[PBE] TiTe2, sheet: WF = 4.9 eV
[revPBE] carbon, two-dimensional structure, uniaxially strained in-plane by +2%, normal to a shortest lattice vector, remaining dimensions unchanged: WF = 4.2 eV
[PBEsol] MoTi₂S₄Se₂, two-dimensional structure, cell parameters taken from W₂MoS₄Se₂ (remark: doubtful): WF = 6.0 eV
[PBE] SnZrSe₄, two-dimensional structure, uniaxially strained in-plane by +2%, normal to a shortest lattice vector, remaining dimensions unchanged: WF = 5.8 eV
[LDA] SnMoHf₂S₈, two-dimensional structure (remark: doubtful): WF = 6.0 eV
[PBE] Ti₄S₄Te₃Se, two-dimensional structure, biaxial strain ε∥ = +1.2%: WF = 4.7 eV
[PBEsol] In₂STe₂, two-dimensional structure (remark: doubtful): WF = 5.6 eV
[HSE06] Sn₂ZrTe₆, two-dimensional structure (remark: doubtful: this k-mesh is coarse for a metal): WF = 5.1 eV
[PBEsol] WNbSe₄, two-dimensional structure, cell parameters taken from NbWS₄: WF = 5.4 eV
[LDA] SnSeTe, two-dimensional structure (remark: doubtful): WF = 5.4 eV
[PBEsol] Sn₂Zr₂SSe₇, two-dimensional structure, uniaxially strained in-plane by +2.4%, normal to a shortest lattice vector, remaining dimensions unchanged: WF = 5.9 eV
[r2SCAN] ReMoTe4, sheet: WF = 4.5 eV
[r2SCAN] ReSeTe, two-dimensional structure (remark: doubtful): WF = 4.3 eV
[PBEsol] ReMoSe₃S, two-dimensional structure: WF = 4.3 eV
[PBE+D3(BJ)] silicon, two-dimensional structure: WF = 4.6 eV
[MS2] NbS2, sheet: WF = 6.2 eV